{"compound": "RhCo", "space_group": "R3̄m", "system": "substitutional nickel on the cobalt site (Ni_Co), 1 in 16", "method": "PBEsol", "remark": "doubtful", "cell spin magnetic moment [μB]": 31.95}
{"compound": "ordered AlAs₀.₅Sb₀.₅", "space_group": "Cm", "system": "neutral vacancy on the arsenic sublattice (V_As) (site 1 of 2), 32-atom cell", "method": "PBE", "remark": "doubtful", "cell spin magnetic moment [μB]": 0.333, "largest single-site spin moment (m_max) [μB]": 0.020}